We ran GFN1-xTB (tight binding) on ordered Ga0.5In0.5P0.75As0.25 in Cc and found that its energy relative to the Cmm2 order is 6.420 meV/atom.